Simulation summary

| compound | symmetry | case | functional | remark | result |
|---|---|---|---|---|---|
| diffusion of the pair of substitutional Ag and a vacancy on Si sites along the (114)[1-10] symmetric tilt grain boundary in C11b WSi2 | - | - | PBEsol | not checked against measurements; may be too low, as the bulk's cell is small | defect segregation energy with respect to bulk WSi$_{2}$ (negative = bound) -3.80 eV |
| La-substituted polar orthorhombic HfO$_{2}$ with La on 6.25% of cation sites and 1.56% of the O sites vacant to compensate it | - | in-plane lattice fixed to the polar phase's (111) plane at 0% biaxial strain, most stable orientation of this phase, one Hf$_{30}$La$_{2}$O$_{63}$ special quasirandom structure | r²SCAN+rVV10 | - | unit-cell volume per cation site 33.81 Å3; (σ$_{xx}$ + σ$_{yy}$)/2 with z along the plane normal, tensile positive 0.2 GPa |
| vapor-phase exchange reaction of ReCl$_{5}$ with SiH$_{3}$N(CH$_{3}$)$_{2}$ yielding Re(N(CH$_{3}$)$_{2}$)Cl$_{4}$ and SiH$_{3}$Cl | - | - | PBE0-D3(BJ)//ωB97X-D3(BJ) | not checked against measurements; strong spin-orbit coupling is left out | ΔH‡ (298 K, triplet path, vs. separated reactants) -10.3 kJ/mol |
| La-substituted polar orthorhombic Hf$_{0.5}$Zr$_{0.5}$O$_{2}$ with La on 12.5% of cation sites and 3.12% of the O sites vacant to compensate it | - | in-plane lattice fixed to the polar phase's (001) plane at +2% biaxial strain, most stable orientation of this phase, one Hf$_{14}$Zr$_{14}$La$_{4}$O$_{62}$ special quasirandom structure | LDA | not checked against measurements; the best-oriented polar phase is strongly distorted | calculated band-gap energy (counting any defect levels) 3.69 eV |
| gaseous WHCl | - | name: chlorohydridotungsten | binary-encounter-Bethe (BEB) theory on G0W0 levels//ωB97X-D3(BJ) | not checked against measurements | peak total electron-impact ionisation cross-section 10.5 Å²; electron energy at the ionization cross section maximum 62 eV |
| otherwise clean Si(001)-2×1, with its top layer of Ge | - | band of the Si-H stretch of SiH bonded to two Ge and Si (one mode per cell) at the reacting site after the step SiH2* → SiH* + H* (bridging neighbouring atoms of two dimers in one row (Ge and Ge)), 2.4 nm² cell | rev-vdW-DF2 | not checked against measurements; the product may have lower forms | IR band intensity per simulation cell (electric field along the surface normal) 1.2 km/mol |
| Ta at the Σ3(111)[1-10] symmetric tilt CTB of fcc Rh | - | substituted for Rh, areal solute concentration 5.33 atoms/nm² | r²SCAN | - | minimum Ta-Rh internuclear distance 2.68 Å; Q$_{Bader}$ of solute Ta 1.60 e; grain boundary expansion relative to the clean boundary, measured along the boundary normal 0.08 Å |
| (In, Lu) co-doped layered hexagonal AlN with 4.17% In and 4.17% Lu on the cation sites, layers held flat | - | zero stress, one Al$_{44}$In$_{2}$Lu$_{2}$N$_{48}$ special quasirandom structure (SQS) | PBEsol | not checked against measurements | lattice constant a 3.343 Å; unit-cell edge c 4.222 Å |
| the reaction Ni(CH3NC(CH3)NCH2)(Me-amd)* → Ni(Me-amd)* + CH3NC(CH3)NCH2* on Ni(111) | - | Me-amd: N,N'-dimethylacetamidinate | rev-vdW-DF2 | this method puts whole depositions too far uphill | reaction energy for separately adsorbed reactants and products 0.31 eV |
| alpha-germanium | - | Al$_{Ge}$-O$_{i}$ associate, at the measured lattice, charge -1, Cs symmetry, local vibrational mode: the highest of 4, shared by the defect's Al and O | RPBE | - | harmonic frequency calculated in the 64-atom host supercell with one k-point 879 cm-1 |
| single S-for-Si substitution 2.1 Å under the terminating Sc plane of ScSi(010) | - | axis convention c < a < b | rev-vdW-DF2 | this method missed its lab check on pure metals; run without spin, though it may be magnetic; reference state: run without spin, though it may be magnetic | segregation energy relative to the equivalent site 5.4 Å below the surface (negative if this site is favored) -0.31 eV |
| calcium fluoride (CaF$_{2}$) | Fm-3m, #225 | H$_{i}$-H$_{i}$ associate, charge 0, D3d symmetry, local vibrational mode: the highest of 3, mainly a stretch of H-H | r²SCAN | - | 1D anharmonic fundamental frequency along this mode 4338 cm-1; first overtone ν$_{02}$ (anharmonic) 8462 cm-1; anharmonic v = 0 → 1 transition wavenumber on deuteration of both H sites 3113 cm-1; ν(H)/ν(D) (anharmonic) 1.394; (ν$_{anh}$ − ν$_{harm}$)/ν$_{harm}$ -4.6 % |